Simulation summary

| Formula | Symmetry | Theory | Result |
|---|---|---|---|
| Tutton salt K2Mg(SO4)2·6H2O | - | r²SCAN | electron mass 6° off the c-axis 0.52 mₑ; conduction-band effective mass 6° off the bc-plane normal 0.54 mₑ; electron effective mass along b 0.55 mₑ |
| CaLa2CoO6 | P-1 | r2SCAN+U | electron mass 19° off the a-axis 12 mₑ; electron effective mass at 20° from the normal to the ac plane 20 mₑ |
| PtSnO4 (platinum tin oxide) | C2/m | r2SCAN+rVV10 | electron effective mass along b 1.7 mₑ; electron mass 5° off the c-axis 3.3 mₑ; conduction-band effective mass 5° off the bc-plane normal 12 mₑ |
| CaTm2S4 | Pnma | r²SCAN | electron effective mass along b 0.27 mₑ; electron effective mass along a 0.57 mₑ; m_e*[001] 1.1 mₑ |